Computed values

diamond cubic silicon [Fd-3m, no. 227], substitutional Nb (Nb(Si)), net spin 1 μB at charge 0 and 2 μB at charge -1 by HSE -> ΔQ (0/-1) 0.64 amu^½ Å, maximum ionic displacement between the 0 and -1 charge states 0.03 Å
lone Rh ad-atom on Cu(110) by transition-state theory on RPBE with r2SCAN+rVV10's prefactor (remark: the same calculation in r2SCAN+rVV10 missed its lab check on barriers) -> per-path rate constant for hopping in the direction with the second-lowest barrier at 25 °C 8.8e-19 s⁻¹, per-path rate constant for hopping in the direction with the second-lowest barrier at 100 °C 1.3e-12 s⁻¹, per-path rate constant for hopping in the direction with the second-lowest barrier at 250 °C 1.3e-05 s⁻¹, per-path rate constant for hopping in the direction with the second-lowest barrier at 400 °C 0.10 s⁻¹
gaseous Nb4F20 in the saturated vapor over solid Nb4F20, molecular crystal, space group C2/m, 1 formula unit per primitive cell by r2SCAN+rVV10//rev-vdW-DF2 (remark: the same calculation in rev-vdW-DF2 missed its lab check on differences between like compounds; melting and decomposition are ignored) -> mole fraction at the temperature giving a vapor pressure of 1 Torr 0.14
vacuum-separated ZrO2 (011) slab containing 8 cation planes and constructed from the non-centrosymmetric orthorhombic structure (space group Pca2_1), polar axis c, with 1 × (F⁻ added on the positive face and H⁺ added on the negative face) per 38 Å² cell by LDA on r2SCAN+rVV10 geometries (remark: not checked against measurements; rough, as the bare film leaves this phase) -> ΔE per surface charge pair added by HF uptake, vs. the bare slab (negative if favorable) -1.621 eV
3-hexyne adsorbed on amorphous SiO2 with 4.1 F per nm², coverage 0.69 per nm², intact by ωB97M-V//r2SCAN+rVV10 (remark: not checked against measurements; one small patch, and a learned potential made the glass; the surface is metastable, as it has a lower form) -> adsorption energy, negative when adsorption is favourable -0.64 eV
a-Si3N4 with an areal density of 4.3 per nm² for NH2 and 4.3 per nm² for NH, MoO2Cl2 adsorbed on a full inhibitor layer of acetic acid (bound by AcOH + NH2* → C2H3O2* + NH3; 4.3 per nm²), less one molecule per cell,, 1.16 nm² cell, gas at 10 Pa by transition-state theory on HSE06-D3(BJ)//r2SCAN+rVV10 (remark: not checked against measurements; one patch of a glass that a learned potential made; the slab has a lower form; with estimated vibrations) -> log10 of the equilibrium fractional coverage of the molecular (non-dissociated) precursor state at 400 °C, ignoring its reactions -3.0
amorphous InGaZnO4 (cooled at 3 K/ps), Ga atom (bonded to 4 O at 1.82 to 1.90 Å), defect-free, quenched sample 5 by r2SCAN with semicore states (remark: such values missed their lab check; a learned potential made the glass) -> ⁷¹Ga NMR quadrupolar coupling parameter C_Q 20.1 MHz
unsupported 6-cation-layer Hf0.5Zr0.5O2 (010) slab cleaved from the monoclinic P21/c phase, Hf and Zr in alternate planes, bare by r2SCAN+rVV10 (remark: not checked against measurements; the k-mesh can miss a band edge) -> energy from the valence band maximum to the vacuum level (average of both surfaces) 8.25 eV, electron affinity averaged over both surfaces 4.13 eV, computed bandgap (counting any surface states) 4.12 eV
amorphous indium gallium zinc oxide with an atomic ratio of In:Ga:Zn = 3:1:2, In atom (bonded to 4 O; 3.01 Å from the defect) at interstitial H (charge +1; as a hydroxyl; nearest metals Ga at 2.4 Å, In at 2.6 Å, In at 2.6 Å, Zn at 2.7 Å and In at 2.8 Å) by r²SCAN (remark: such values missed their lab check, which had only other elements; a learned potential made the glass) -> ¹¹⁵In quadrupolar coupling constant C_Q 221 MHz, η (EFG) 0.82
amorphous indium gallium zinc oxide with an atomic ratio of In:Ga:Zn = 4:1:1, O atom (neighbours Ga at 1.79 Å (which has 4 O), In at 2.08 Å (5 O), In at 2.17 Å (6 O); 2.7 Å from the defect) at an O vacancy holding one H (charge +1; as H on metal; the missing O was bonded to 2 In and 1 Ga; nearest metals In at 2.0 Å, In at 2.2 Å, Ga at 2.9 Å, In at 3.3 Å and In at 3.9 Å) by r2SCAN ΔSCF (remark: not checked against measurements; a learned potential made the glass; includes a lasting rearrangement of the glass; without the cell's charged background, about 0.2 eV higher per unit of positive charge) -> O 1s XPS binding energy shift vs. the mean over O atoms in the defect-free film 0.26 eV
zinc-blende indium phosphide [F-43m, no. 216], B dopant on an In site (B(In)), charge 0, Td symmetry, local vibrational mode: the highest of 2, 3-fold degenerate by HSE06 at r2SCAN's lattice -> ω_harm (64-site cell, 1 k-point) 511 cm⁻¹
the gas-phase ion-pair formation e⁻ + ScCl2(OiPr) → ScCl2⁻ + OiPr⁺ (rearranged) + e⁻ by ωB97M-V//ωB97X-D3(BJ) (remark: not checked against measurements) -> thermodynamic threshold (T = 0 K) 9.06 eV
gas-phase dissociative ionization e⁻ + GaCl(NMe2) → Ga(NMe2) + Cl⁺ + 2 e⁻ by CCSD(T)//ωB97X-D3(BJ) (remark: not checked against measurements) -> thermodynamic threshold (T = 0 K) 15.33 eV
3C-SiC (F-43m) at a substitutional In doping level of 7.6×10²⁰/cm³ (1.56% of C sites), periodic array of neutral dopants, at the undoped r2SCAN lattice, no spin-orbit coupling by r²SCAN (remark: not checked against measurements) -> computed mean energy of the second-lowest minority-spin impurity band in the gap (above the valence band edge) 1.74 eV, computed bottom of the second-lowest minority-spin impurity band in the gap (above the valence band edge) 1.58 eV, computed top of the second-lowest minority-spin impurity band in the gap (above the valence band edge) 1.92 eV, filling of the second-lowest minority-spin impurity band in the gap 51 %, share on In of the second-lowest minority-spin impurity band in the gap 31 %, projection of the second-lowest minority-spin in-gap impurity band onto the atoms adjacent to In 25 %
clean (110) surface of molybdenum, MoCl5 adsorbed on a full inhibitor layer of ethanethiol (bound by EtSH → C2H5S* + ½ H2; 5.9 per nm²), less one molecule per cell,, 1.54 nm² cell, gas at 10 Pa by transition-state theory on r2SCAN+rVV10 (remark: not checked against measurements; the inhibitors move aside, over an unknown barrier; with estimated vibrations) -> log10 of the equilibrium fractional coverage of the molecular (non-dissociated) precursor state at 400 °C, ignoring its reactions 0.0
gas-phase ion-pair formation e⁻ + ZrCl2(OEt) → ZrCl2⁻ + OEt⁺ (rearranged) + e⁻ by ωB97M-V//ωB97X-D3(BJ) (remark: not checked against measurements) -> thermodynamic threshold (T = 0 K) 9.95 eV
aqueous Si(OSiH3)3-OH + HF2⁻ reaction (Si–O cleavage, SiO2 cluster model), 3 further explicit waters, etchant at 1 mol/L, associative path by DLPNO-CCSD(T)/CBS//B3LYP-D4 plus ωB97M-V/SMD solvation (remark: this method missed its lab check) -> Δ‡G at 25 °C (greatest increase from the reactants or any preceding local minimum) 60.2 kJ/mol, log10 of the per-bond transition state theory rate in s⁻¹ at 25 °C in 1 M etchant 2.3
gaseous SiF(OEt), name: ethoxofluorosilicon by ωB97M-V//ωB97X-D3(BJ) -> Si(3s) character of the hole left by vertical ionisation 48 %, Si(3p) character of the hole left by vertical ionisation 27 %, F(2p) character of the hole left by vertical ionisation 9 %, O(2p) character of the hole left by vertical ionisation 7 %, C(2p) character of the hole left by vertical ionisation 4 %, hole-orbital RMS radius (vertical ionisation) 1.6 Å
bond-breaking step that turns adsorbed AlHF into adsorbed AlF plus hydrogen adatom on Al/Ir-terminated IrAl(110) by rev-vdW-DF2 (remark: this method puts whole depositions too far uphill; a bond is so stretched that an adsorbate may be little more than its pieces) -> ΔE_rxn (species adsorbed separately) -0.14 eV
nickel antimonide Ni3Sb [Pmmn, no. 59], with the a axis shorter than b by RPBE + Boltzmann transport (remark: the same calculation in r2SCAN missed its lab check) -> electron mean free path in the a direction at 295 K, as the ρλ product over the electron-phonon resistivity 6.60 nm, electron mean free path in the b direction at 295 K, as the ρλ product over the electron-phonon resistivity 6.23 nm, electron mean free path in the c direction at 295 K, as the ρλ product over the electron-phonon resistivity 6.42 nm, a-axis electron mean free path at 295 K (current-weighted average) 6.96 nm, b-axis electron mean free path at 295 K (current-weighted average) 6.73 nm, current-weighted electron mean free path along the c axis at 295 K 6.80 nm
clean (111) surface of platinum, reaction MoO2Cl2 → MoO2Cl* + Cl* at a full inhibitor layer of trimethoxy(propyl)silane (bound by Si(nPr)(OMe)3 → SiC6H15O3* + ½ H2; 1.8 per nm²), 1.67 nm² cell by optB88-vdW//r2SCAN+rVV10 (remark: not checked against measurements) -> final-state energy with products adsorbed, relative to reactants at infinite separation -1.03 eV
HfO2:Al (Pca2₁, 6.25% cation-site substitution, 1.56% of O sites vacant for charge balance), (111) film at -1% biaxial strain, one quasi-random Hf30Al2O63 cell, uniform polarization reversal with the polar and spacer layers swapping roles by r2SCAN+rVV10 (remark: not checked against measurements) -> energy offset of the reversed-polarization state from the starting state, without dopant migration 17.4 meV per formula unit, spontaneous polarization Ps (half the switched charge along c) 44.1 μC/cm2, spontaneous polarization Ps perpendicular to the film plane 26.1 μC/cm2
COS/(2×2)-O/Ir(111) with a quarter monolayer of fcc-site O, coverage 0.98 per nm², intact by r2SCAN+rVV10 (remark: at best metastable, as a reacted form is lower in r2SCAN+rVV10) -> shortest bond from adsorbate S to surface Ir 2.29 Å, shortest bond from adsorbate C to surface Ir 2.11 Å, largest Δr(S–C) upon adsorption 0.214 Å, largest Δr(C–O) upon adsorption 0.028 Å
Ti(CH3NCH2)(N(CH3)2)Cl2 adsorbed on Al-terminated γ-TiAl(110) by optB88-vdW//rev-vdW-DF2 (remark: the same calculation in rev-vdW-DF2 missed its lab check) -> formation energy relative to Ti(s), CH4(g), NH3(g), HCl(g) and H2(g) -2.06 eV
gas-phase ligand exchange Si(CH3)3(N(CH3)2) + Al(CH3)3 → Si(CH3)4 + Al(N(CH3)2)(CH3)2 by CCSD(T)//ωB97X-D3(BJ) (remark: not checked against measurements) -> ΔHr(T = 298 K) -43.7 kJ/mol
tetragonal HfO2:Ce (P42/nmc, Ce at 6.25% of cations), clamped to the polar phase's (001) plane at -2% biaxial strain, in its own lowest orientation, one quasi-random Hf30Ce2O64 cell by HSE06 on r2SCAN+rVV10 geometries (remark: not checked against measurements) -> energy of the highest filled state with respect to the polar Pca2_1 film's, with the anions as the alignment reference -0.13 eV, conduction band edge relative to that of the polar Pca21 film, with levels aligned at the anions -0.11 eV
post-reaction complex for the gas-phase ligand metathesis ZrF4 + Al(CH3)3 → Zr(CH3)F3 + Al(CH3)2F, singlet by ωB97M-V//ωB97X-D3(BJ) (remark: not checked against measurements) -> ΔH(298 K) relative to separated reactants -130.1 kJ/mol
gaseous Ti(NMe2)3(OH) by PBE0-D3(BJ) -> d_Ti-N (central atom-ligand bond) 1.894 Å, d_Ti-O (central atom-ligand bond) 1.833 Å, partial charge on the central Ti from IAO population analysis 1.37 e, QTAIM atomic charge q(Ti) at the central atom 2.17 e
gaseous ethylamine (EtNH2), C atom (bonded to 3 H and C), isolated molecule by r2SCAN ΔSCF on r2SCAN+rVV10 geometries -> C 1s ionization potential (IP, relative to vacuum, aligned to one experimental line) 290.60 eV, XPS chemical shift of C 1s vs. C bonded to 4 H in CH4(g) -0.24 eV, initial-state term of ΔEB(C 1s) relative to C attached to 4 H in CH4 gas 0.17 eV, final-state term of ΔBE(C 1s) vs. gas-phase CH4 (reference C bonded to 4 H) -0.41 eV
Cl adatom on freestanding 1L b-Sb (buckled antimonene) by r2SCAN+rVV10 (remark: such values missed their lab check) -> donor level (+/0) above Ev 0.11 eV, donor level (+/0) below Ec 1.39 eV, ε(+1/0) vs. vacuum -4.96 eV, acceptor level (0/-) above Ev 0.57 eV, acceptor level (0/-) below Ec 0.93 eV, ε(0/-1) vs. vacuum -4.50 eV
zinc-blende gallium phosphide [F-43m, no. 216], N dopant on a P site (N(P)), neutral, 1e20 defects/cm³ by HSE06 (partly with r2SCAN force constants) + T-matrix and Boltzmann transport (remark: the same calculation in r2SCAN missed its lab check) -> average phonon-defect relaxation rate 1/τ at 0.5 THz, force-constant change only 0.0011 ns⁻¹, average phonon-defect relaxation rate 1/τ at 1 THz, force-constant change only 0.025 ns⁻¹, average phonon-defect relaxation rate 1/τ at 1.5 THz, force-constant change only 0.22 ns⁻¹, average phonon-defect relaxation rate 1/τ at 2 THz, force-constant change only 1.3 ns⁻¹, average phonon-defect relaxation rate 1/τ at 3 THz, force-constant change only 21 ns⁻¹
gas-phase dissociation Al(CH2tBu)Cl2 → AlCl2 + CH2tBu by ωB97M-V//ωB97X-D3(BJ) (remark: not checked against measurements) -> BDE(0 K) 3.55 eV